bare InP(110) following bromine adsorption, 12.2 × 10¹⁴ cm⁻² Br added, surface unit cell of 1.47 nm² / HSE06//r²SCAN+rVV10 (remark: a rebuilt layer, which a real surface needn't reach; r2SCAN+rVV10 missed its lab check on level shifts) / surface-modification-induced change in vacuum level relative to the electrostatic potential at the slab center 1.09 eV
HF-covered fluorinated anatase TiO₂(001) (4.7 terminal F and 1.6 adsorbed HF per nm²), surface unit cell of 1.28 nm² / RPBE//r²SCAN+rVV10 (remark: a rebuilt layer, which a real surface needn't reach) / surface-modification-induced change in vacuum level relative to the electrostatic potential at the slab center -0.50 eV
initially bare diamond(100), with symmetric dimers (2×1), after adsorbing 1.0 HCl per nm², surface unit cell of 1.01 nm² / HSE06//r²SCAN+rVV10 (remark: r2SCAN+rVV10 missed its lab check on level shifts; r2SCAN+rVV10's magnetism here may be an artefact) / surface-modification-induced change in vacuum level relative to the electrostatic potential at the slab center -0.09 eV
initially bare Ge(100), with buckled dimers (p(2×2)), after adsorbing 9.4 S per nm², 1.28 nm² cell / r²SCAN+rVV10 (remark: a rebuilt layer, which a real surface needn't reach; this method missed its lab check on level shifts) / surface-modification-induced change in vacuum level relative to the electrostatic potential at the slab center 1.29 eV
initially bare m-WO₃(001) after substitution of 3.7 O/nm² by 2 Cl per O removed, surface unit cell of 1.08 nm² / HSE06//r²SCAN+rVV10 / surface-modification-induced change in vacuum level relative to the electrostatic potential at the slab center 0.43 eV
hexagonal La₂O₃(0001), originally bare, after O-to-Br substitution of 5.8 O per nm² at 2 Br per replaced O, surface unit cell of 1.20 nm² / RPBE//r²SCAN+rVV10 (remark: a rebuilt layer, which a real surface needn't reach) / surface-modification-induced change in vacuum level relative to the electrostatic potential at the slab center 1.59 eV
α-quartz SiO₂(0001) surface bearing 9.7 F/nm², after uptake of 5.6 HF/nm², surface unit cell of 1.44 nm² / RPBE//r²SCAN+rVV10 (remark: a rebuilt layer, which a real surface needn't reach) / surface-modification-induced change in vacuum level relative to the electrostatic potential at the slab center 0.29 eV
F-substituted a-Al₂O₃ (initially bare, 5.4 O nm⁻² replaced, 2 F for each), surface unit cell of 1.11 nm² / r²SCAN+rVV10 (remark: a rebuilt layer, which a real surface needn't reach; one patch of a glass that a learned potential made; the slab may be too thin) / surface-modification-induced change in vacuum level relative to the electrostatic potential at the slab center 1.69 eV
4H-SiC(0001) (top Si atoms each bonded to one H) after replacing 6.1 H/nm² with Br, surface unit cell of 0.98 nm² / rev-vdW-DF2//r²SCAN+rVV10 (remark: on the hexagonally stacked one of this polytype's two terraces; r2SCAN+rVV10 missed its lab check on level shifts) / surface-modification-induced change in vacuum level relative to the electrostatic potential at the slab center 0.41 eV
SrO-terminated tetragonal SrTiO₃(001), initially clean, with 7.4 HCl nm⁻² adsorbed, surface unit cell of 1.21 nm² / RPBE//r²SCAN+rVV10 (remark: a rebuilt layer, which a real surface needn't reach) / surface-modification-induced change in vacuum level relative to the electrostatic potential at the slab center 2.89 eV
bare GaAs(110) following bromine adsorption, 4.4 × 10¹⁴ cm⁻² Br added, surface unit cell of 1.35 nm² / r²SCAN+rVV10 (remark: a rebuilt layer, which a real surface needn't reach; this method missed its lab check on level shifts) / surface-modification-induced change in vacuum level relative to the electrostatic potential at the slab center 0.77 eV
GaN(0001), with OH on three in four of the top Ga atoms and H2O on the rest, after adsorbing 3.8 HCl per nm², 1.05 nm² cell / HSE06//r²SCAN+rVV10 (remark: a rebuilt layer, which a real surface needn't reach; the polar slab has an unscreened field; the starting surface has a lower form) / surface-modification-induced change in vacuum level relative to the electrostatic potential at the slab center 0.32 eV
Br-covered Si(111) at 1.3 Br atoms/nm², starting from the clean (2×2) reconstruction with adatoms and rest atoms, surface unit cell of 1.53 nm² / r²SCAN+rVV10 (remark: this method missed its lab check on level shifts) / surface-modification-induced change in vacuum level relative to the electrostatic potential at the slab center 0.15 eV
HBr/α-MoO₃(010) adsorption system (3.1 molecules nm⁻², initially clean surface), surface unit cell of 1.29 nm² / rev-vdW-DF2//r²SCAN+rVV10 (remark: a rebuilt layer, which a real surface needn't reach; the slab may be too thin) / surface-modification-induced change in vacuum level relative to the electrostatic potential at the slab center -0.42 eV
initially bare monoclinic HfO2(-111), after replacing 6.9 O per nm² by 2 Br each, 1.31 nm² cell / RPBE//r²SCAN+rVV10 (remark: a rebuilt layer, which a real surface needn't reach) / surface-modification-induced change in vacuum level relative to the electrostatic potential at the slab center 2.01 eV
fluorinated bixbyite Y2O3(111), with 3.1 bridging F per nm², after adsorbing 2.1 HF per nm², 1.94 nm² cell / HSE06//r²SCAN+rVV10 / surface-modification-induced change in vacuum level relative to the electrostatic potential at the slab center -0.73 eV
rearranged a-Si₃N₄ with F and NH, after exchanging 1.7 N per nm² for 3 F each, surface unit cell of 1.16 nm² / rev-vdW-DF2//r²SCAN+rVV10 (remark: a rebuilt layer, which a real surface needn't reach; one patch of a glass that a learned potential made) / surface-modification-induced change in vacuum level relative to the electrostatic potential at the slab center 0.55 eV